Calculated properties

Within r²SCAN+rVV10, the reaction O-MoCl4* + BEt3 → O-MoEtCl3* + BEt2Cl (ligand swap with a co-reactant; following O-H* + MoCl5 → O-MoCl4* + HCl; the grafted Mo is bonded to one O of the surface) on silanol-terminated SiO₂(101) in the α-cristobalite structure, αOH = 4.9 OH/nm² (single silanols only) (1.63 nm² cell) is found to have a q_Bader of the reacting Mo atom at the TS of 2.16 e, a q_Bader of the reacting Cl atom at the TS of -0.62 e, a q_Bader of the reacting B atom at the TS of 1.90 e and a q_Bader of the reacting C atom at the TS of -0.34 e.

The reaction Ru(EtCp)2 → C14H17Ru* + H* (by C-H scission; Ru(EtCp)2 = bis(ethylcyclopentadienyl)ruthenium) at a full inhibitor layer of acetic acid (bound by AcOH → C2H3O* + O* + ½ H2; 3.9 per nm²), less one molecule per cell, on bare Mo(110) (1.54 nm² cell) was studied in r²SCAN+rVV10, where its Bader partial charge on the reacting Mo atom in the transition-state structure equals 0.61 e, its Bader partial charge on the reacting C atom in the transition-state structure equals -0.35 e and its Bader partial charge on the reacting H atom in the transition-state structure equals -0.21 e.

The reaction MoF6 → MoF5* + F* on bare (100) face of copper (1.01 nm² cell) was studied in r²SCAN+rVV10, where its Bader partial charge on the reacting Mo atom in the transition-state structure equals 2.35 e and its Bader partial charge on the reacting F atom in the transition-state structure equals -0.71 e.

Within r²SCAN+rVV10, the reaction Mo(NtBu)2(NMe2)2 → Mo(NtBu)(NMe2)2* + NtBu* (Mo(NtBu)2(NMe2)2 = bis(tert-butylimido)bis(dimethylamido)molybdenum) at a full inhibitor layer of butanal (bound by butanal → C4H7O* + ½ H2; 4.0 per nm²), less one molecule per cell, on bare W(110) (1.48 nm² cell) (remark: an unconfirmed saddle; its electronic state is in doubt) is found to have a Bader partial charge on the reacting Mo atom in the transition-state structure of 2.06 e and a Bader partial charge on the reacting N atom in the transition-state structure of -1.20 e.